Simulation summary

We ran HSE06 on the (1 1 0) surface of ScZrRh2 (Fm-3m) (thickness t = 11.4 Å) and found that its work function φ is 4.11 eV.
We ran LDA on a (100) surface slab of TiIrAl2 (~8 Å thick) and found that its work function φ is 4.50 eV.
When the (1 0 0) surface of BaCuGa3 (I4mm) (thickness t = 8.8 Å) is calculated with r²SCAN+D3(BJ)-ATM, the work function φ is 3.36 eV.
When the (1 0 0) surface of YCuBC (P4/nmm) (thickness t = 5.3 Å) is calculated with LDA, the work function φ is 3.98 eV.
We ran r²SCAN+SOC on the (11-20) surface of Ta2Nb2CN3 (P-3m1) (thickness t = 6.1 Å) and found that its work function φ is 3.78 eV.
We ran r²SCAN on the (1 0 0) surface of Co3Ga2Ge2 (Immm) (thickness t = 5.8 Å) and found that its work function φ is 4.85 eV.
When the (10-10) surface of UIrAl (P-62m) (thickness t = 11.8 Å) is calculated with PBEsol, the work function φ is 3.18 eV.
When the (10-11) surface of Cu2SnP2 (P-3m1) (thickness t = 5.9 Å) is calculated with r²SCAN+D3(BJ), the work function φ is 4.77 eV.
When a (110) surface slab of PdNi2Zn3 (~8 Å thick) is calculated with HSE06 (remark: doubtful), the work function φ is 4.29 eV.
When the (1 0 0) surface of LaAu2GaSi (P4/nmm) (thickness t = 6.5 Å) is calculated with r²SCAN+D3(BJ), the work function φ is 3.86 eV.
When the (0 1 0) surface of Pd8AuIn2 (Immm) (thickness t = 10.6 Å) is calculated with HSE06, the work function φ is 4.88 eV.
We ran SG4 on the (100) surface of SrMg2PtGe (I4mm) (8.8 Å film) and found that its work function φ is 3.42 eV.